perovskite SrTiO3 with 6 Sr replaced by Ba and 6 Ti by Hf in a supercell of 8 formula units (one quasi-random cell, stress-free, space group Cm, pseudocubic axes a ≤ b ≤ c) was studied in PBEsol on r2SCAN+rVV10 geometries (remark: not checked against measurements), where its average BEC of Hf along a equals 6.08 e, its ⟨Z*_bb⟩ of Hf equals 6.08 e, its Born effective charge along c averaged over all Hf ions equals 5.84 e, its average BEC of Ti along a equals 5.96 e, its ⟨Z*_bb⟩ of Ti equals 5.96 e and its Born effective charge along c averaged over all Ti ions equals 5.24 e.